Simulation summary

Formula	Space group	Functional	Birefringence	Index of refraction (n)	measured
Hf1 O3 Sn1	No. 55	HSE06, of the electrons alone, at long wavelengths	0.072	2.268	-
barium zincate (BaZnO2)	No. 63	r2SCAN, of the electrons alone, at long wavelengths	0.086	2.031	-
quartz-type gallium arsenate	-	r2SCAN, of the electrons alone, at long wavelengths	0.028	1.707	-
CaAl4O7	C2/c	r2SCAN, of the electrons alone, at long wavelengths	0.035	1.637	size of the birefringence 0.035 (monoclinic, single crystal, at 589 nm), refractive index 1.64 (single crystal, approximate, 0.4% Nd)
mullite-type Bi2Al4O9	-	r2SCAN, of the electrons alone, at long wavelengths	0.082	1.988	-
Ge1 La1 O6 Sb1	No. 149	r2SCAN, of the electrons alone, at long wavelengths	0.057	1.920	-
chromium trioxide (CrO3)	No. 40	r2SCAN, of the electrons alone, at long wavelengths	0.470	1.934	CrO3 (Ama2): refractive index 1.874 (film, at 564 nm)
Mg1 O3 Pb1	No. 161	r2SCAN, of the electrons alone, at long wavelengths	0.032	2.300	-
rubidium tetratitanate (Rb2Ti4O9)	No. 12	r2SCAN, of the electrons alone, at long wavelengths	0.271	2.026	-
Ca2ZnGe2O7	P-421m	r2SCAN, of the electrons alone, at long wavelengths	0.007	1.768	-
CaMn2O4	Pbcm	HSE06, on the structure from r2SCAN, of the electrons alone, at long wavelengths	0.114	2.186	refractive index 2.1 (marokite, single crystal, at 589 nm, least principal value, approximate value)
Ca5 Ga6 O14	No. 36	r2SCAN, of the electrons alone, at long wavelengths	0.005	1.797	-
Ca2 O4 Zr1	No. 55	HSE06, of the electrons alone, at long wavelengths	0.083	1.900	-
O9 Sb2 Si3	No. 176	r2SCAN, of the electrons alone, at long wavelengths	0.073	1.791	-
ordered Hf0.75Zr0.25O2	No. 2	r2SCAN, of the electrons alone, at long wavelengths	0.087	2.150	-
B6 La4 O15	No. 15	r2SCAN, of the electrons alone, at long wavelengths	0.034	1.902	-
Ca2 Fe7 O11	No. 12	HSE06, on the structure from r2SCAN, of the electrons alone, at long wavelengths	2.027	3.196	-
ordered Hf0.5Ti0.5O2	No. 18	HSE06, of the electrons alone, at long wavelengths	0.096	2.235	Hf0.5Ti0.5O2 (orthorhombic, Pbcn): refractive index 2.08 (film, at 550 nm, as deposited, XPS Hf:Ti 0.48:0.52)
Hf3 O8 Sn1	No. 3	HSE06, of the electrons alone, at long wavelengths	0.062	2.018	-
Ni4 O8 Sr1	No. 166	HSE06, on the structure from r2SCAN+U, of the electrons alone, at long wavelengths	1.042	2.414	-
alumotantite (aluminum tantalate)	-	r2SCAN, of the electrons alone, at long wavelengths	0.115	2.121	-
spinel zinc indate	No. 227	r2SCAN, of the electrons alone, at long wavelengths	0.000	2.054	-
K1 La1 O3 Pd1	No. 71	r2SCAN, of the electrons alone, at long wavelengths	0.352	2.167	-
Ge1 Hf3 O8	No. 121	r2SCAN, of the electrons alone, at long wavelengths	0.078	2.126	-